First-principles data

According to DFT-r2SCAN, the AlTi2O5 (001) surface in Cmcm (19.3 Å thin film) has an E_surf of 1.63 J/m2. According to DFT-r2SCAN, the PdCrAs (010) surface in Pnma (3.8 Å thin film) has an E_surf of 1.12 J/m2. At the r2SCAN+SOC level, the (10-10) surface of V2GaC in P63/mmc (10.0 Å film) (remark: doubtful: it includes the strain energy of another functional's geometry) shows an E_surf of 3.09 J/m2. At the DFT-HSE06 level, the Pd4LaGe2 (001) surface in P42/mnm (3.9 Å thin film) (remark: doubtful: it includes the strain energy of another functional's geometry) shows an E_surf of 1.34 J/m2. At the DFT-PBEsol level, the (001) surface of MgTbNi in Cmcm (9.8 Å film) shows an E_surf of 1.23 J/m2. According to DFT (LDA), the CuTi3 (110) surface in P4/mmm (4.0 Å thin film) (remark: doubtful: it includes the strain energy of another functional's geometry) has an E_surf of 1.99 J/m2. At the DFT (LDA) level, the In3CuAg4 (11-20) surface in P3m1 (7.7 Å thin film) (remark: doubtful: it includes the strain energy of another functional's geometry) shows an E_surf of 0.86 J/m2. According to DFT-HSE06, the ordered Rb2S0.5Se0.5 (11-20) surface in R-3m (8.3 Å thin film) has an E_surf of 0.24 J/m2. At the DFT-HSE06 level, the NiIrY2 (010) surface in P21/m (6.1 Å thin film) (remark: doubtful: it includes the strain energy of another functional's geometry) shows an E_surf of 1.44 J/m2. At the DFT-r2SCAN level, the PtLi2H6 (111) surface in Fm-3m (7.6 Å thin film) shows an E_surf of 0.18 J/m2. At the DFT (LDA) level, the AlMn (101) surface in P4/mmm (8.5 Å thin film) (remark: doubtful: it includes the strain energy of another functional's geometry) shows an E_surf of 2.11 J/m2. According to DFT-r2SCAN, the (100) surface of KTlS in P21/m (11.1 Å film) has an E_surf of 0.19 J/m2. At the MACE-MPA-0 (machine-learned potential) level, the (11-20) surface of Ti2PtNiAl2 in P-6m2 (6.5 Å film) shows an E_surf of 1.83 J/m2. According to DFT-HSE06, the Pt3Rb2S4 (110) surface in Fmmm (8.3 Å thin film) (remark: doubtful: it includes the strain energy of another functional's geometry) has an E_surf of 1.00 J/m2. According to DFT-r2SCAN, the Ga2Pd2YBa (11-20) surface in P-3m1 (4.5 Å thin film) has an E_surf of 1.00 J/m2. At the DFT-r2SCAN level, the (100) surface of MgY2S3 in I4/mmm (7.6 Å film) shows an E_surf of 1.10 J/m2.